Calculated properties

[r2SCAN and r2SCAN+rVV10] ZnMgSe2 (space group #31) (remark: signs depend on the cell's orientation): ionic contribution to the clamped EO tensor element r13 = 0.11 pm/V, ionic contribution to the clamped EO tensor element r51 = -0.11 pm/V, ionic contribution to the clamped EO tensor element r23 = 0.13 pm/V, ionic contribution to the clamped EO tensor element r42 = 0.15 pm/V, ionic contribution to the clamped EO tensor element r33 = -0.02 pm/V
[DFT (r2SCAN)] BiGaGeO5 (space group C2/c): frequency of the most intense IR-active phonon = 655 1/cm, integrated molar absorption coefficient of the strongest IR band = 892 km/mol, sum of IR intensities = 6449 km/mol, highest longitudinal-optic (LO) polar mode frequency = 808 1/cm
[DFT (r2SCAN)] RhBiO3 (space group #161), 300 K: ω at 50% κph accumulation (100 nm grains) = 66 1/cm, ω at 90% κph accumulation (100 nm grains) = 241 1/cm
[DFT (r2SCAN)] In3O3N (space group #166): electron Fröhlich parameter αe = 0.658, binding energy of the electron polaron = 42 meV, effective mass of the electron polaron = 0.18 m₀, Frohlich coupling strength for holes = 2.19, hole-polaron binding energy Eb = 143 meV, polaron effective mass mp* (holes) = 3.0 m₀